Crystal; Space group; Case; Theory; Remark; Ionization potential [eV]
CsNdO2(11-20); P6_3/mmc, no. 194; CsNdO2 termination above CsNdO2, from the bulk band edges; r²SCAN; 4f levels left out; 3.08